Calculated properties

ordered Zr0.5Ti1.5Ge (space group Fmm2, no. 42) was studied in AM05 (remark: doubtful: it includes the strain energy of another functional's geometry), where its heat of formation equals -0.65 eV/atom.
Bi2CaS4 (space group R-3m, no. 166) was studied in vdW-DF2, where its electron effective mass equals 0.29 m0.
A thin film exposing the (110) face of InPd8 (t_film ≈ 12 Å, surface ∥ parent {100}_cubic, outermost Pd → Ni) was studied in DFT-HSE06, where its theoretical band gap equals 0.00 eV.
Within DFT-r2SCAN, a neutral Bi vacancy (site 3 of 3) in Sr4Sn2Bi5 (space group P-1) (33-atom cell) is found to have an average outward displacement of the defect's nearest neighbors of -0.041 Å and a maximum host-atom displacement Δr_max of 0.587 Å.
Within BEEF-vdW, Te substituting for S (site 3 of 3) in Cu2HgSiS4 (space group Pmn21) (1 in 16) (remark: doubtful: it includes the strain energy of another functional's geometry) is found to have a substitution energy E_sub of 0.99 eV.
GaPdBaGe2 (space group Fmm2, no. 42) was studied in DFT-r2SCAN, where its theoretical band gap equals 0.00 eV.
A neutral S vacancy (site 2 of 4) in Pt2S2SeTe (space group Cm) (36-atom cell, from the pure elements) was studied in MS-PBEl (remark: doubtful: it includes the strain energy of another functional's geometry), where its E_f equals 1.26 eV.
Within DFT-PBEsol, a (001)-oriented Cu6Ni5 surface (space group C2/m, no. 12) (d_slab = 10.7 Å) is found to have a work function of 4.54 eV.
a (010)-oriented MoWTa3 surface (space group C2/m, no. 12) (d_slab = 6.8 Å) was studied in DFT-HSE06 (remark: doubtful: it includes the strain energy of another functional's geometry), where its surface energy γ equals 3.08 J m⁻².
A neutral S vacancy (next to 1 Ta) in a sheet of TaSnPtS6 (27-atom cell) was studied in DFT-HSE06, where its DOS within ~0.4 eV of EF equals 0.213 states/eV per atom.
A neutral Pd vacancy (next to 4 Pd and 8 Pt) in Pt2Pd3 (space group I4/mmm) (25-atom cell, Pd-rich) was studied in MACE-MPA-0 (machine-learned potential), where its E_f equals 1.17 eV.
HgInPd10Se2 (space group I4/mmm, no. 139) was studied in vdW-DF (remark: doubtful: it includes the strain energy of another functional's geometry), where its energy relative to the composition-weighted average of Pd5InSe and Pd5HgSe in their P4/mmm forms equals -5.302 meV/atom.